DFT results

Compound; Space group; Method; Result
Hg3In2Te2O12; Pn-3; r²SCAN+rVV10; "mass density 8.58 g/cm3; signed distance to the hull of all other phases (positive above) 78 meV/atom; cohesive energy 3.56 eV atom⁻¹"
Ca8Sb4H2IBr; I422; r2SCAN; "mass density 3.30 g/cm3; cohesive energy 3.15 eV atom⁻¹"
Zr2VW2ReO16; Pm; r²SCAN+rVV10; "mass density 5.59 g/cm3; signed distance to the hull of all other phases (positive above) 52 meV/atom; cohesive energy 6.54 eV atom⁻¹"
Cs2Cu3Au3S4; P-3m1; r²SCAN+rVV10; "mass density 6.03 g/cm3; signed distance to the hull of all other phases (positive above) 27 meV/atom; cohesive energy 3.70 eV atom⁻¹"